DFT results

| compound | case | method | remark | result |
|---|---|---|---|---|
| fluorine incorporated in place of oxygen in an amorphous In-Ga-O network (In-to-Ga ratio of 1 to 2) | nearest neighbors of the original O atom: Ga (1.85 Å), In (2.12 Å), In (2.19 Å), Ga (2.21 Å) | DD-PBE0 | a learned potential made the glass; not checked against measurements; one site in one model | reaction energy ΔE for V_O (charge 0) + ½F$_{2}$ → filled site (charge +1) with E$_{F}$ at the conduction band minimum (negative if favourable) -3.66 eV; reaction energy ΔE for V_O (charge +2) + ½F$_{2}$ → filled site (charge +1) with E$_{F}$ at the conduction band minimum (negative if favourable) -5.39 eV |
| Cl_O defect in a-In-Ga-Zn-O with a cation ratio of In:Ga:Zn = 1:3:2 | first shell of the O site before the defect is introduced: Ga at 1.89 Å, Zn at 1.99, 1.99 and 2.00 Å | HSE06 | a learned potential made the glass; not checked against measurements; one site in one model; includes a lasting rearrangement of the glass | reaction energy ΔE for V_O (charge 0) + ½Cl$_{2}$ → filled site (charge +1) with E$_{F}$ at the conduction band minimum (negative if favourable) -1.82 eV; reaction energy ΔE for V_O (charge +2) + ½Cl$_{2}$ → filled site (charge +1) with E$_{F}$ at the conduction band minimum (negative if favourable) -1.37 eV |